Calculated properties

formula & method & remark & result \\
\hline
ZnF2 (100)/AlInP2 (112) [zincblende (110)] & r2SCAN+rVV10 with HSE06 band edges & - & hole barrier from ZnF2 into AlInP2 -4.73 eV; electron barrier from AlInP2 into ZnF2 -0.77 eV \\
Ba2MgWO6 (100)/CuGaO2 (01-12) & r2SCAN+rVV10 with HSE06 band edges & - & hole barrier from Ba2MgWO6 into CuGaO2 -2.21 eV; electron barrier from CuGaO2 into Ba2MgWO6 -0.36 eV \\
I-42d AgGaSe2(110) on I-42d MgSiAs2(110) & HSE & not checked against measurements & hole barrier from AgGaSe2 into MgSiAs2 -0.27 eV; electron barrier from MgSiAs2 into AgGaSe2 -0.62 eV \\
Pm-3m Ca3BiN(110) on P21/c La2SiO5(100) & r2SCAN+rVV10 with HSE06 band edges & - & hole barrier from Ca3BiN into La2SiO5 4.35 eV; electron barrier from La2SiO5 into Ca3BiN -1.19 eV \\